Q: What does rVV10 give for monoclinic NbTeSe4 (#15) (remark: doubtful: the cell and its end members may not have kept one structure)?
A: The mixing energy relative to TeSe2 and NbSe2 in the C2/m structure is 77.75 meV atom⁻¹.